Simulation summary

r2SCAN gives Al2Mn2YC [P4/mmm] an a of 3.889 Å and a unit-cell edge length c of 5.677 Å.